Calculated properties

DFT-LDA predicts that ZnGa2Se4 (zinc gallium selenide) in P-42m, tetragonal has a calculated band gap of 1.03 eV. Experiment gives ZnGa2Se4 (phase not stated) a band gap of 2.2 eV (298 K, approximate; structure uncertain).
HSE predicts that Ta6Zn2GaAl3 in C2, monoclinic has a calculated band gap of 0.00 eV.
HSE predicts that Rb5AuI4 in I4/mmm, tetragonal has a calculated band gap of 3.52 eV.
PBEsol+D3(BJ) predicts that Al3NP2 in P6_3mc, hexagonal (remark: doubtful: the gap is so narrow that the bands may be crossed or inverted) has a calculated band gap of 0.10 eV.